DFT results

| formula | symmetry | case | theory | result |
|---|---|---|---|---|
| GaAlNAs | Pmn21 | (100) surface, 13.9 Å film | DFT-PBEsol | ionization potential 4.84 eV |
| tungsten phosphide (W3P) | C2 | As incorporated on the P sublattice (As_P), 1/8 substitution | DFT-r2SCAN | density of electronic states g(E) within roughly 0.4 eV on either side of the Fermi level 0.578 states/eV per atom |
| W8Ge2GaSi13 | Imm2 | dopants far apart | rev-vdW-DF2 | density of electronic states g(E) within roughly 0.4 eV on either side of the Fermi level 0.205 states/eV per atom |
| RhPd5 intermetallic | Cmmm | - | r2SCAN+D3(BJ)-ATM | atomic volume 14.6 Å3/atom |
| La8CuSn2 | P-1 | (010) surface, 19.3 Å film | DFT-r2SCAN | vacuum work function 3.04 eV |
| LaCoBC | P4/nmm | (001) surface, 7.7 Å film | DFT-PBEsol | net magnetization 0.04 μB/atom |
| Bi3SbGe2O10 | P1 | - | DFT-PBEsol | effective mass of electrons 0.49 m₀ |
| Sc2CoSiGe | C2/m | - | DFT-r2SCAN | shortest interatomic distance 2.252 Å |